First-principles data

crystal, case, functional, remark, quadrupole coupling C_Q of ¹¹⁵In [MHz]
amorphous InGaZnO₄, "In atom (bonded to 5 O; to 6 O without the defect; 2.47 Å from the defect) at an O vacancy (charge 0; the missing O was bonded to 3 In and 1 Zn; nearest metals Zn at 1.6 Å, In at 2.0 Å, In at 2.3 Å, In at 2.5 Å and Zn at 3.0 Å)", LAK on r2SCAN geometries, "such values missed their lab check, which had only other elements; a learned potential made the glass", 188